Computed values

LC-ωPBE-D3(BJ)/SMD//B3LYP-D4 with no outer waters run on the aqueous conversion of [Ce(SO4)(H2O)7]²⁺ (tricapped trigonal prismatic, singlet, ligand bound by 2 sulfuryl O) to [Ce(SO4)(H2O)6]²⁺ (dodecahedral, singlet, ligand bound by 2 sulfuryl O), balanced by liquid water; ligand, in any protonation state: sulfate (remark: not checked against measurements) finished: standard Gibbs energy change (ΔG°, 25 °C) = 0.1 kJ/mol
r2SCAN-D4/SMD//B3LYP-D4 with no outer waters run on the aqueous conversion of [Cd(C3H4N2)2(H2O)4]²⁺ (octahedral, singlet, ligand bound by 2 ring N, protonated at ring N ×2) to [Cd(C3H4N2)2(H2O)5]²⁺ (pentagonal bipyramidal, singlet, ligand bound by 2 ring N, protonated at ring N ×2), balanced by liquid water; ligand, in any protonation state: imidazole (remark: not checked against measurements) finished: standard Gibbs energy change (ΔG°, 25 °C) = 9.1 kJ/mol
LC-ωPBE-D3(BJ)/SMD//B3LYP-D4 with no outer waters run on aqueous conversion of [Al(C2H4NO2)3] (octahedral, singlet, ligand bound by 3 amine N and 3 carboxyl O) to [Al(C2H4NO2)2(C2H5NO2)(OH)] (octahedral, singlet, ligand bound by 2 amine N and 3 carboxyl O, protonated at amine N), balanced by liquid water; ligand, in any protonation state: glycinate (remark: not checked against measurements) finished: standard Gibbs energy change (ΔG°, 25 °C) = 31.6 kJ/mol
ωB97M-V/SMD//B3LYP-D4 with no outer waters run on the aqueous conversion of [Hf(C6H5O)(OH)3(H2O)2] (distorted octahedral, singlet, ligand bound by 1 phenolic O) to [Hf(C6H5O)(OH)3(H2O)] (trigonal bipyramidal, singlet, ligand bound by 1 phenolic O), balanced by liquid water; ligand, in any protonation state: phenolate (remark: not checked against measurements) finished: standard Gibbs energy change (ΔG°, 25 °C) = 20.8 kJ/mol
LC-ωPBE-D3(BJ)/SMD//B3LYP-D4 with no outer waters run on aqueous conversion of [Cu(C5H8NO2)(H2O)4]⁺ (octahedral, doublet, ligand bound by 1 amine N and 1 carboxyl O) to [Cu(C5H8NO2)(H2O)2]⁺ (square planar, doublet, ligand bound by 1 amine N and 1 carboxyl O), balanced by liquid water; ligand, in any protonation state: L-prolinate (remark: not checked against measurements) finished: standard Gibbs energy change (ΔG°, 25 °C) = -3.4 kJ/mol
PBE0-D3(BJ)/SMD//B3LYP-D4 with no outer waters run on aqueous conversion of [Ge(H3SiO4)(H2O)3]⁺ (seesaw, singlet, ligand bound by 1 O, protonated at O ×3) to [Ge(H3SiO4)(H2O)2]⁺ (trigonal pyramidal, singlet, ligand bound by 1 O, protonated at O ×3), balanced by liquid water; ligand, in any protonation state: silicate (remark: not checked against measurements) finished: standard Gibbs energy change (ΔG°, 25 °C) = -5.7 kJ/mol
LC-ωPBE-D3(BJ)/SMD//B3LYP-D4 with no outer waters run on the aqueous conversion of [Ta(C3H2O4)(C3H3O4)(OH)3]⁻ (distorted octahedral, singlet, ligand bound by 3 carboxyl O, protonated at carboxyl O) to [Ta(C3H2O4)2(OH)2]⁻ (octahedral, singlet, ligand bound by 4 carboxyl O), balanced by liquid water; ligand, in any protonation state: malonate (remark: not checked against measurements) finished: standard Gibbs energy change (ΔG°, 25 °C) = -19.2 kJ/mol
LC-ωPBE-D3(BJ)/SMD//B3LYP-D4 with no outer waters run on aqueous conversion of [Pt(C2H7NO)2]²⁺ (square planar, singlet, ligand bound by 2 alcohol OH and 2 amine N, protonated at coordinated alcohol O ×2) to [Pt(C2H7NO)2(H2O)]²⁺ (square planar, singlet, ligand bound by 1 alcohol OH and 2 amine N, protonated at alcohol O and coordinated alcohol O), balanced by liquid water; ligand, in any protonation state: ethanolamine (remark: not checked against measurements) finished: standard Gibbs energy change (ΔG°, 25 °C) = 10.5 kJ/mol
r2SCAN-D4/SMD//B3LYP-D4 with no outer waters run on the aqueous conversion of [Pb(C3H4N2)2(H2O)2]²⁺ (distorted seesaw, singlet, ligand bound by 2 ring N, protonated at ring N ×2) to [Pb(C3H4N2)2(H2O)]²⁺ (trigonal pyramidal, singlet, ligand bound by 2 ring N, protonated at ring N ×2), balanced by liquid water; ligand, in any protonation state: imidazole (remark: not checked against measurements) finished: standard Gibbs energy change (ΔG°, 25 °C) = 0.5 kJ/mol
ωB97M-V/SMD//B3LYP-D4 with no outer waters run on aqueous conversion of [VOF(OH)2(H2O)]⁻ (distorted trigonal bipyramidal, doublet) to [VOF(OH)2]⁻ (tetrahedral, doublet), balanced by liquid water (remark: not checked against measurements) finished: standard Gibbs energy change (ΔG°, 25 °C) = 15.8 kJ/mol
LC-ωPBE-D3(BJ)/SMD//B3LYP-D4 with no outer waters run on aqueous conversion of [Ba(C2H5O7P2)(H2O)6]⁻ (distorted dodecahedral, singlet, ligand bound by 2 phosphoryl O, protonated at alcohol O and phosphoryl O) to [Ba(C2H5O7P2)(H2O)7]⁻ (capped square antiprismatic, singlet, ligand bound by 2 phosphoryl O, protonated at alcohol O and phosphoryl O), balanced by liquid water; ligand, in any protonation state: 1-hydroxyethane-1,1-diphosphonate (remark: not checked against measurements) finished: standard Gibbs energy change (ΔG°, 25 °C) = 17.2 kJ/mol
PBE0-D3(BJ)/SMD//B3LYP-D4 with no outer waters run on aqueous conversion of [Mn(C2H3O2)2(H2O)3] (distorted octahedral, sextet, ligand bound by 3 carboxyl O) to [Mn(C2H3O2)2(H2O)2] (octahedral, sextet, ligand bound by 4 carboxyl O), balanced by liquid water; ligand, in any protonation state: acetate (remark: not checked against measurements) finished: standard Gibbs energy change (ΔG°, 25 °C) = 2.5 kJ/mol